First-principles data

CrTeS (space group R-3m, rhombohedral) by r2SCAN+rVV10 => enthalpy of formation -0.60 eV atom⁻¹